compound  space group  case  expt.  method  remark  result
LaLuIr4B4N2  Cmmm, orthorhombic  -  -  HSE06 hybrid DFT  -  calculated Eg 0.0 eV
InAl3As4  P3m1, trigonal  -  -  DFT (PBEsol)  without LO-TO splitting  highest optical phonon frequency at Γ 368 cm^-1
LiTiRuP  F-43m, cubic  -  -  AM05  -  mh* (harmonic average over directions) 0.811 mₑ
MgO  R3m, rhombohedral  on the lattice of ZnO  -  MACE-MPA-0 (machine-learned potential)  -  minimum optical phonon frequency ω_min at the Γ point (imaginary modes negative) 98.59 cm^-1
CdAl4P4Te  R3m  +2% uniaxial strain along [11-20], other dimensions held  -  DFT (PBEsol)  -  minimum optical phonon frequency ω_min at the Γ point (imaginary modes negative) 30.04 cm^-1
InAlTe2  Pnma  -  -  DFT (PBEsol)  -  cell volume per atom 30 Å³/atom
Sr2Ca  R-3m  -  -  DFT (PBEsol)  -  ρλ perpendicular to the c-axis 24.37 10⁻¹⁶ Ω m²; bulk resistivity × MFP, c direction 25.22 10⁻¹⁶ Ω m²
LiTaF6  Fm-3m, cubic  -  -  HSE06 hybrid DFT  -  cell volume per atom 15 Å³/atom
pyrochlore Sc2Si2O7  Fd-3m  -3% biaxial strain in the (111) plane, other dimensions held  -  r²SCAN+D3(BJ)-ATM  -  εs 17
CuAl5  P-3m1  -  -  OFR2  -  average DOS within approximately ±0.2 eV of the Fermi level 0.409 states/eV per atom
Li2MgSnSe4  I-4, tetragonal  -  -  r2SCAN meta-GGA  -  εs 7
TiRh4Zn2Ga  P4/mmm, tetragonal  -  -  DFT (PBEsol)  -  E_form -0.7 eV/atom
GaAl3P3Sb  Cm, monoclinic  -  -  DFT (PBEsol)  -  calculated Eg^dir 0.265 eV
LaScPt2Zn  I-4m2, tetragonal  -  -  DFT (PBEsol)  -  E_form -1.0 eV/atom
MgGeN2  R-3m, rhombohedral  -1% biaxial strain in the (10-10) plane  unstrained MgGeN2 (Pna21): density 4.41 g/cm³ (X-ray density, X-ray powder diffraction)  r2SCAN meta-GGA  -  c lattice constant 14.71 Å; crystal density 5.606 g/cm3; mean NN distance 2.057 Å; smallest first-neighbour distance of magnesium 2.169 Å; first-shell Mg bond distance (max.) 2.186 Å; out-of-plane strain ε⊥ for the (10-10) orientation 0.425 %
SrAg2Y  Fm-3m, cubic  -  -  PET-OMat-S (machine-learned potential)  -  cell volume per atom 27 Å³/atom
NaBaAgSnTe2S2  C2  -  -  TASK  -  average electron effective mass 0.68 mₑ
TaNbPt2Pd8  C2/m  +4.5% uniaxial strain along [100]  -  DFT (PBEsol)  without LO-TO splitting  highest optical phonon frequency at Γ 212 cm^-1
Ba2LuPdO6  Fm-3m  -  -  r²SCAN+rVV10  -  average DOS within approximately ±0.2 eV of the Fermi level 0.945 states/eV per atom
InB3N4  Cm, monoclinic  -0.5% biaxial strain in the (001) plane  -  r2SCAN meta-GGA  -  strain energy 0.839 meV atom⁻¹; direction-averaged in-plane stress σip (positive for tension) -2.757 GPa
CsLaTe2  R3m, rhombohedral  +2.4% uniaxial strain along [11-20]  -  DSH  -  calculated Eg 2.8 eV
CuNb2O6  P-1, triclinic  -  -  vdW-DF-cx+U  not the ground state  maximum atom-resolved spin moment 0.750 μB
Cu2ZnCl4  I-42m, tetragonal  -  -  SCAN+rVV10  -  E_form -0.9 eV/atom
SnB2TiS6  R-3, rhombohedral  +1% biaxial strain in the (0001) plane, other dimensions held  -  HSE06 hybrid DFT  -  minimum optical phonon frequency ω_min at the Γ point (imaginary modes negative) -34.39 cm^-1